{"formula": "(101) surface of α-cristobalite SiO₂ with 4.9 Q³ silanols/nm²", "case": "band of the Si-O stretch of OH bonded to Si (mixed with the wag of SiH2 bonded to N and O; the lower in wavenumber of 2 such; 2 modes per cell) at the reacting site after the step O-SiMe3* + SiH2(NEt2)2 → O-SiH2(NEt2)* + SiMe3(NEt2) (earlier: SiMe3(NMe2) binds at O-H and loses NMe2 as HNMe2), cell covering 1.6 square nanometres", "xc": "rev-vdW-DF2", "remark": "not checked against measurements; the product may have lower forms", "absolute IR intensity A per cell (E-field perpendicular to the surface) [km/mol]": 73}
{"formula": "Si(110) covered with hydrogen except at the reacting site", "case": "band of the bend of SiH bonded to three Si (the lower in wavenumber of 2 such; 2 modes per cell) at the reacting site after the step Ge2H6(g) → GeH3* + GeH3* (at two bonded surface atoms (bare Ge and bare Ge)), cell covering 1.3 square nanometres", "xc": "r²SCAN+rVV10", "remark": "not checked against measurements; the product may have lower forms", "absolute IR intensity A per cell (E-field perpendicular to the surface) [km/mol]": 0.9}
{"formula": "uncovered (0001) face of ruthenium", "case": "band of the rock of CH2 bonded to C and three Ru (one mode per cell) at the reacting site before the step ZnEt* → Zn* + Et* (earlier: ZnEt2 dissociates at its bond to Et), cell covering 1.0 square nanometres", "xc": "rev-vdW-DF2", "remark": "not checked against measurements", "absolute IR intensity A per cell (E-field perpendicular to the surface) [km/mol]": 0.0}
{"formula": "hydroxylated α-Al2O3(1-102), with 4.1 terminal OH and 4.1 bridging OH per nm²", "case": "band of the bend of OH bonded to three Al (the 3rd highest in wavenumber of 4 such; one mode per cell) at the reacting site after the step O-H* + HfCl4 → O-HfCl3* + HCl, 1.2 nm² cell", "xc": "r²SCAN+rVV10", "remark": "not checked against measurements; the product may have lower forms", "absolute IR intensity A per cell (E-field perpendicular to the surface) [km/mol]": 0.9}
{"formula": "(0001) surface of β-Si₃N₄ bearing 6.0 NH₂ and 6.0 NH per square nanometer", "case": "band of the rock of CH3 bonded to N (the 2nd highest in wavenumber of 3 such; 2 modes per cell) at the reacting site before the step N-Hf(NH2)(NMe2)2* + NH3 → N-Hf(NH2)2(NMe2)* + HNMe2 (earlier: Hf(NMe2)4 binds at N-H and loses NMe2 as HNMe2, then NH3 replaces the grafted group's NMe2 with NH2, releasing HNMe2), cell covering 1.5 square nanometres", "xc": "r²SCAN+rVV10", "remark": "not checked against measurements", "absolute IR intensity A per cell (E-field perpendicular to the surface) [km/mol]": 3.4}